First-principles data

Formula  Space group  Functional  Formation enthalpy [eV atom⁻¹]
MoZn$_3$Ga$_3$  R-3m, no. 166  r2SCAN  -0.08
Co$_4$Be$_2$GeSi  P4/mmm, no. 123  r2SCAN  -0.34
CsAgSiTe$_3$  P222$_1$, no. 17  r2SCAN  -0.45
NiAl8Ge  P4/mmm  r2SCAN  -0.06
Ca$_2$GeSe$_3$  Cm, no. 8  r2SCAN+rVV10  -1.58
orthorhombic MgGeN$_2$  -  r2SCAN  -0.73
Be$_2$Ga$_4$Sn$_2$SiO$_{14}$  P1, no. 1  HSE06  -2.11
Er$_2$Ni$_2$Si$_3$  Cmcm, no. 63  r2SCAN  -0.84